Computed values

compound	space group	theory	result
MoAl₃C₄	R3̄m, No. 166	DFT-PBEsol	elastic constant C33 428.3 GPa; elastic constant C44 113.3 GPa; Poisson's ratio (Hill average) 0.289; longitudinal speed of sound in a polycrystal 8.887 km/s; transverse speed of sound in a polycrystal 4.843 km/s; elastic Debye temperature 754.5 K
In₂Ga₂Co₃	R3̄m, No. 166	DFT-r2SCAN	lattice constant a 4.268 Å; lattice constant c 19.65 Å; density 8.771 g/cm³; mean distance to the nearest neighbour 2.440 Å; shortest distance from In to its first shell of neighbours 2.550 Å; longest distance from In to its first shell of neighbours 3.175 Å